{"formula": "Si0.5Ge0.5(100)-(2×1), with one H on each dimer atom, then modified (added O: 6.5 per nm²)", "case": "recoil ejection of O from the surface, kick along the outward normal to the O atom, which has 2 O-Si bonds to the surface and lies 1.21 Å below the highest atom, 1.22 nm² cell at 0 K, one trajectory after a recoil of 12.02 eV", "xc": "r2SCAN molecular dynamics", "height of the O atom above its initial position at 71.88 fs [Å]": 3.50, "height of the O atom above its initial position at 99.82 fs [Å]": 4.00}